Q: What does PBEsol give for diffusion of the pair of substitutional Cl and a vacancy on Si sites along the Σ5 (210)[001] symmetric tilt grain boundary in fluorite NiSi2 (remark: not checked against measurements)?
A: The segregation energy relative to the same defect in bulk NiSi₂ (negative = favourable) is -1.21 eV.